DFT results

compound & theory & remark & log10[k∞(200 °C)/s⁻¹] & log10[k∞(300 °C)/s⁻¹] \\
\hline
gas-phase reaction AlMe2(NiPr2) → AlHMe2 + iPrN=CMe2 & transition-state theory on PBE0-D3(BJ) & not checked against measurements; the saddle lies below the separated products & -0.5 & 1.9 \\